formula, case, functional, remark, result
α-cristobalite SiO2(101) with 4.9 single silanols per nm², "C atom (in C3NiO3; bonded to O and Ni; one of 3 alike) of the adsorbed product of the step Ni(CO)4 → Ni(CO)3* + CO, coverage 0.61 per nm²", r²SCAN ΔSCF on r²SCAN+rVV10 geometries, not checked against measurements; the product may have lower forms, "ΔBE_i(C 1s) vs. gas-phase Ni(CO)4, C bonded to O and Ni -0.36 eV"
a free-standing (100) film of 6 cation layers cut from cubic (Fm-3m) ZrO2, with 2 H2O taken up on each face per 26 Å² cell, r²SCAN+rVV10, not checked against measurements, energy of the parent bulk crystal relative to the bulk monoclinic (P21/c) phase 138.1 meV per cation